formula & space group & case & measured & method & remark & result \\
\hline
TiBaTe$_{3}$ & P6$_{3}$/mmc, No. 194 & +1% biaxial strain in the (0001) plane & - & PBE & - & volume 32.8 A^3/atom \\
AlGa$_{6}$P$_{2}$As$_{5}$ & Cm, No. 8 & - & - & PBEsol & - & direction-averaged hole mass m$_{h}$ (harmonic mean) 0.130 mₑ \\
ScGe$_{2}$SbTe$_{5}$ & P3m1, No. 156 & - & - & r²SCAN & doubtful: it includes the strain energy of another functional's geometry & formation enthalpy -0.43 eV per atom \\
ZrTi3N4 & Pm-3m & -2% uniaxial strain along [001] & - & PBEsol & - & crystal density 6.078 g/cm³; mean nearest-neighbour distance 2.115 Å; shortest Ti–neighbor distance in the first coordination shell 2.115 Å; longest Ti–X distance (X = first-shell neighbor) 2.167 Å; average transverse strain 0.418 % \\
Ti$_{2}$CaSr$_{2}$O$_{7}$ & I4mm, No. 107 & +1.5% biaxial strain in the (100) plane & - & revPBE & - & direction-averaged hole mass m$_{h}$ (harmonic mean) 1.436 mₑ \\
zincblende CrSb & F$\bar{4}$3m, No. 216 & - & - & PBE & - & total magnetic moment per atom 1.50 μB per atom \\
SnZrPb$_{2}$O$_{6}$ & Pmm2, No. 25 & +1.5% uniaxial strain along [100], other dimensions held & - & r²SCAN & - & electron band mass 0.36 mₑ \\
C15 Co$_{2}$Sc & - & - & a = 6.921 Å (C15 Cu2Mg type) & PBE & - & crystal density 6.588 g/cm³; mean nearest-neighbour distance 2.579 Å; lattice parameter along the a axis 6.899 Å; ⟨d⟩ from the Co site to its 6 NNs 2.439 Å \\
Bi$_{2}$LiKO$_{6}$ & R32, No. 155 & -2% uniaxial strain along [1-100] & - & LDA & - & elastic strain energy -17.06 meV atom⁻¹; uniaxial stress (tension positive) -3.735 GPa \\
GeSiC$_{2}$ & P6$_{3}$mc, No. 186 & - & - & GFN1-xTB (tight binding) & - & relative energy taking the P3m1 atomic ordering with 25% unlike-species pairs as zero -8.792 meV atom⁻¹ \\
PdTe2 & P-3m1 & -1% biaxial strain in the (0001) plane & - & PBEsol & - & average DOS within approximately ±0.2 eV of the Fermi level 0.480 states/eV per atom; elastic strain energy 1.844 meV atom⁻¹; avg. in-plane stress (+ = tension) -1.243 GPa \\
AlInN$_{2}$ & Cm, No. 8 & +3% uniaxial strain along [100], other dimensions held & Al0.5In0.5N (alloy, wurtzite, P63mc): optical gap 2.56 eV (film, sputtered on sapphire, degenerate n-type 10^20-10^21 cm-3, Burstein-Moss shifted) & r2SCAN+D4 & - & computed minimum vertical band gap 1.661 eV \\
Ga$_{3}$ScO$_{6}$ & Cm, No. 8 & - & - & PBEsol & - & volume 10.7 A^3/atom \\
Ba3HfSn2O9 & Cmmm & on the lattice of Ba3HfTi2O9 & - & PBEsol & - & mean nearest-neighbour distance 2.185 Å; ⟨d⟩ from the Sn site to its 6 NNs 2.021 Å \\
Ni$_{9}$Pt$_{2}$Fe & P4/mmm, No. 123 & -1% uniaxial strain along [001] & - & PBE & - & average DOS within approximately ±0.4 eV of the Fermi level 1.273 states/eV per atom; spin polarization ratio near the Fermi energy -54.51 %; maximum local spin moment 2.900 Bohr magnetons; elastic strain energy 0.617 meV atom⁻¹; uniaxial stress (tension positive) -1.511 GPa \\
MoReS$_{3}$Se & P3m1, No. 156 & - & - & PBE+D3(BJ) & - & formation enthalpy -0.64 eV per atom \\